Computed values

r²SCAN predicts that AgAu5In2 (space group I4/mmm) (remark: doubtful: the cell and its end members may not have kept one structure) has an enthalpy of mixing ΔH_mix from the Pm-3m end members Ag3In and Au3In of -24.67 meV/atom.